amorphous Si3N4 with 4.3 NH2 and 4.3 NH per nm², reaction N-H* + MoCl5 → N-MoCl4* + HCl at a full inhibitor layer of CF3C2H4SH (bound by CF3C2H4SH + NH2* → C3H4SF3* + NH3; 3.4 per nm²), 1.16 nm² cell by HSE06-D3(BJ)//r2SCAN+rVV10 (remark: not checked against measurements; from a constrained structure, not a true saddle; its edge-sharing tetrahedra may be unusually reactive; one patch of a glass that a learned potential made; the slab has a lower form) => TS energy relative to separated reactants 0.47 eV, energy barrier with respect to the adsorbed state 1.07 eV, transition-state energy difference between the inhibited and uninhibited surfaces (inhibited − uninhibited, each at its best site) 1.74 eV
free pair of neutral yttrium and bismuth atoms, collision: head-on, energy: CM frame, electronic state: lowest found by scalar-relativistic Hartree-Fock (remark: not checked against measurements; lacks spin-orbit coupling, which matters here) => r_min at 1 eV 2.422 Å, r_min at 3 eV 2.220 Å, r_min at 10 eV 1.942 Å, r_min at 30 eV 1.633 Å, r_min at 100 eV 1.290 Å, r_min at 300 eV 1.003 Å
wurtzite AlN with B on 8.33% of the cation sites and Gd on 8.33% of the cation sites, stress-free, one quasi-random Al40B4Gd4N48 cell by r2SCAN+rVV10 => static dielectric constant perpendicular to c at fixed strain 9.48, κ_33 (static, fixed strain) 10.86
adsorbed Si2H6 on clean MgO(100), 0.71 intact molecules per nm² by r2SCAN+rVV10 (remark: some Bader basins are ill defined) => Q_Bader(adsorbate), net -0.08 e
one Pd atom on free-standing pristine monolayer 1T-PtSe2 by RPBE on r2SCAN+rVV10 geometries (remark: the same calculation in r2SCAN+rVV10 missed its lab check; may not be converged) => energy of the transition state for crossing the sheet, with the free atom as zero 0.61 eV
the gas-phase dissociative ionization e⁻ + PClBr2 → PBr2⁺ + Cl + 2 e⁻ by CCSD(T)//ωB97X-D3(BJ) (remark: not checked against measurements) => thermochemical threshold at 0 K 11.56 eV
fluorine incorporated in place of oxygen in an amorphous oxide of In, Ga and Zn in the atomic ratio 2:1:1, at an O site with original Zn–O bonds of 1.91 and 1.95 Å and In–O bonds of 2.18 and 2.28 Å, E_F at the CBM, referenced to ½F2 and ½O2 by r²SCAN (remark: a learned potential made the glass; not checked against measurements; one site in one model; in a larger cell the conduction band may take its electrons; includes a lasting rearrangement of the glass) => ΔE_f (charge -1) 1.43 eV
gas-phase oxidative-addition TS for RhCl(CO)2 + CH3CH2I → Rh(C2H5)ClI(CO)2, singlet reaction channel by ωB97X-D3(BJ) => modulus of the imaginary frequency ω‡ 320 cm⁻¹, Hirshfeld partial charge summed over the first reactant's atoms -0.12 e
free pair of neutral copper and silver atoms, collision: head-on, energy: CM frame, electronic state: lowest found by scalar-relativistic MP2 (remark: not checked against measurements) => r_min at 1 eV 1.822 Å, r_min at 3 eV 1.726 Å, r_min at 10 eV 1.551 Å, r_min at 30 eV 1.340 Å, r_min at 100 eV 1.084 Å
gas-phase reaction RhF3 + H2 → RhHF2 + HF by PBE0-D3(BJ) => size of the imaginary frequency along the reaction coordinate at the transition state 1047 cm⁻¹, breaking H-H bond length in the transition state 0.983 Å, r‡(Rh···F), breaking 2.026 Å, d_TS(F-H), forming bond 1.254 Å, d_TS(Rh-H), forming bond 1.743 Å
wurtzite Al0.67Sc0.33N(0001) thin-film capacitor with its top and bottom Pt(111) electrodes shorted together, 8 cation planes thick, ordered alloy with zigzag chains of the rarer cation, fcc Pt strained to fit the film, abrupt single-domain model, with 1/3 N removed and 1/3 O added for each outermost cation at its top interface, at the bottom electrode by PBEsol on r2SCAN+rVV10 geometries (remark: the same calculation in r2SCAN+rVV10 missed its lab check; includes any change in the interface's bonding) => electron barrier with polarization pointing away from the electrode minus that with it pointing toward the electrode -0.38 eV
gas-phase dissociative ionization e⁻ + Rh(allyl)(CO)2 → Rh(CO)2⁺ + allyl + 2 e⁻ by r2SCAN-D4//ωB97X-D3(BJ) (remark: not checked against measurements; a ground state's spin is unsure) => thermochemical threshold at 0 K 11.17 eV
wurtzite AlN with La on 8.33% of the cation sites, stress-free, one quasi-random Al44La4N48 cell, single domain by GGA-PBEsol (remark: the same calculation in r2SCAN+rVV10 missed its lab check) => piezoelectric tensor component d33 7.4 pm/V, piezoelectric tensor component d31 -3.2 pm/V, piezoelectric tensor component d15 -5.3 pm/V, piezoelectric strain coefficient d33,f of a laterally clamped film, along c 5.19 pm/V
gaseous Bi(OMe)3, name: trimethoxobismuth by ωB97M-V without VV10//ωB97X-D3(BJ) (remark: not checked against measurements) => rotationally averaged electronic polarisability in the static limit 13.7 Å³
bare monoclinic HfO2(-111), ordered monolayer of the thiol C7H8S (R-SH → RS* + H*, R = benzyl, H* on a surface anion), 4.58 molecules per nm², 2 per cell by r2SCAN+rVV10 on rev-vdW-DF2 geometries (remark: not checked against measurements; protons moved, so the layer isn't quite the equation's product) => ΔE_rxn per molecule (vs uncoated surface + gas, negative if favourable) -1.72 eV
the gas-phase reaction SnH → Sn + H by a collision-limit estimate on PBE0-D3(BJ) (remark: not checked against measurements; spin-orbit coupling is treated only roughly) => log10 of the upper-bound first-order rate constant (s⁻¹) in the high-pressure limit at 200 °C -11.0, log10 of the upper-bound first-order rate constant (s⁻¹) in the high-pressure limit at 300 °C -6.5, log10 of the upper-bound first-order rate constant (s⁻¹) in the high-pressure limit at 400 °C -3.4
Pt (Fm-3m), H in an interstitial site at the intrinsic (111) stacking fault by PBEsol on r2SCAN geometries (remark: not checked against measurements) => defect–fault interaction energy at the energetically preferred fault site, negative if attractive -0.109 eV
reaction CH2NH2* → CH2NH* + H* on Si-terminated ZrSi2(021) (axes c < a < b) by harmonic transition-state theory on r2SCAN+rVV10//rev-vdW-DF2 (remark: the same calculation in rev-vdW-DF2 missed its lab check on barriers) => log10(k_f/s⁻¹) at 200 °C 0.2, log10(k_f/s⁻¹) at 300 °C 2.5, log10(k_f/s⁻¹) at 400 °C 4.1, base-10 logarithm of the per-site reverse rate constant in s⁻¹ at 300 °C and unit coverages 1.8
wz-GaN:Ca,Hf with 16.7% Ca and 16.7% Hf as percentages of all cation sites, stress-free, one Ga32Ca8Hf8N48 SQS, most favourable unconstrained ferroelectric reversal path identified in a cell of 48 f.u. by r2SCAN+rVV10 (remark: not checked against measurements) => polarization reversal barrier 73.0 meV per formula unit
amorphous In-Ga-Zn-O (In:Ga:Zn = 3:1:1), In atom (bonded to 6 O at 2.13 to 2.27 Å), non-defective cell, melt-quench realization 3 by HSE06 on r2SCAN geometries (remark: such values missed their lab check, which had only other elements; a learned potential made the glass) => QCC C_Q for In-115 -106 MHz
L12 NbRu3 (Pm-3m) by TASK (remark: not checked against measurements) => spin-summed Fermi surface area 63.2 Å⁻², average carrier speed at the Fermi level 6.87 ×10⁵ m/s, electronic density of states at the Fermi energy, N(E_F) 0.960 states/(eV atom)
purple gold (AuAl2), relaxed using the r2SCAN functional by HSE => average carrier speed at the Fermi level 13.6 ×10⁵ m/s
Ni1 Si2 (Fm-3m), point defect Ni(Si) by RPBE + dilute-defect thermodynamics (remark: not checked against measurements; which defect holds an off-stoichiometry is unsure) => apparent defect formation energy at 300 °C, stoichiometric composition 0.94 eV, apparent defect formation energy at 300 °C, 0.2 at.% excess Ni 0.00 eV, apparent defect formation energy at 300 °C, 0.2 at.% excess Si 1.99 eV
OH-terminated α-cristobalite SiO2(101), 4.9 single SiOH/nm², reaction O-Hf(C5H5)(NMe2)2* + H → O-Hf(C5H5)(NMe2)* + HNMe2 (ligand's removal by a hydrogen atom; following O-H* + HfCp(NMe2)3 → O-Hf(C5H5)(NMe2)2* + HNMe2; the grafted Hf is bonded to one O of the surface), 1.63 nm² slab cell by RPBE//r2SCAN+rVV10 (remark: not checked against measurements; other bonds change too) => E_a,rev (from adsorbed products) 0.83 eV, overall energy barrier including desorption (largest rise from any state to a later one) 0.16 eV
free pair of neutral potassium and gallium atoms, most stable electronic state found, E = 0 for the dissociated atoms by scalar-relativistic MP2 (remark: not checked against measurements) => two-body interaction energy at 1.1 Å separation 64.94 eV, two-body interaction energy at 1.2 Å separation 44.06 eV, two-body interaction energy at 1.3 Å separation 30.18 eV, two-body interaction energy at 1.4 Å separation 20.95 eV, two-body interaction energy at 1.5 Å separation 14.78 eV, two-body interaction energy at 1.6 Å separation 10.57 eV
gaseous AlBr3⁺, doublet, cation of: aluminium tribromide by ωB97X-D3(BJ) => ω_1 (harmonic, 6 modes in ascending order) 77 cm⁻¹, ω_2 (harmonic, 6 modes in ascending order) 127 cm⁻¹, ω_3 (harmonic, 6 modes in ascending order) 130 cm⁻¹, ω_4 (harmonic, 6 modes in ascending order) 245 cm⁻¹, ω_5 (harmonic, 6 modes in ascending order) 330 cm⁻¹, ω_6 (harmonic, 6 modes in ascending order) 630 cm⁻¹
gaseous GeH3Et, name: ethylgermane by binary-encounter-Bethe (BEB) theory on Hartree-Fock orbitals with an ωB97M-V threshold (remark: not checked against measurements) => total ionisation cross section σ_ion for 100 eV electrons 9.59 Å², total ionisation cross section σ_ion for 200 eV electrons 7.34 Å², total ionisation cross section σ_ion for 500 eV electrons 4.18 Å², total ionisation cross section σ_ion for 1000 eV electrons 2.50 Å²
the gas-phase dissociative ionization e⁻ + Ru(CO)2(PMe3) → Ru(CO)(PMe3) + CO⁺ + 2 e⁻ by ωB97M-V//ωB97X-D3(BJ) (remark: not checked against measurements; a ground state's spin is unsure) => thermochemical threshold at 0 K 16.00 eV
InGaZnO4 (R3m) with [Si_Ga] = 7.7×10²⁰ cm⁻³ (6.25% of all Ga sites), crystal with separate Ga and Zn layers, neutral dopants in a periodic supercell, undoped r2SCAN lattice parameters, without SOC by r²SCAN (remark: not checked against measurements) => band velocity at the Fermi surface normalized to the undoped band's (corrected for the dopant array's band folding) 1, Fermi-surface spectral weight of the unfolded band 99 %, fraction of the band's weight on silicon at the Fermi surface 0.5 %, contribution of the replaced host atom to the band at the Fermi surface before doping 1.0 %
TiN (100), bare, reaction [C4H7O]* + Mo(PhEt)2 → [C4H7O]Mo(PhEt)* + PhEt (Mo(PhEt)2 = bis(ethylbenzene)molybdenum) at a full inhibitor layer of butanal (bound by butanal → C4H7O* + ½ H2; 5.6 per nm²), cell footprint 1.78 nm², gas pressure set to 10 Pa by transition-state theory on r2SCAN+rVV10 (remark: not checked against measurements; a higher saddle may lie on the way; from a constrained structure, not a true saddle; its electronic state is in doubt; the separated products may be too high; with estimated vibrations) => lg(r_net / s⁻¹) per site, competing pathways excluded, T = 150 °C -49.5, lg(r_net / s⁻¹) per site, competing pathways excluded, T = 250 °C -40.4, lg(r_net / s⁻¹) per site, competing pathways excluded, T = 350 °C -34.2
gaseous V(SiH3)Cl2, name: dichloro(silyl)vanadium by ωB97M-V//ωB97X-D3(BJ) (remark: not checked against measurements) => EA (adiabatic) 2.85 eV
bare Ir(111) surface, surface Ir atom (bonded to 9 Ir, and to C of the adsorbate; 0.1 Å above the adsorbate-free surface's top heavy atom; one of 2 alike) beside intact adsorbed CpH, adsorbed at an areal density of 0.98/nm² by r2SCAN+rVV10 => shortest Ir–Ir bond 2.69 Å, max. Ir-Ir bond distance 2.79 Å, r(Ir_surf–C_ads) 2.13 Å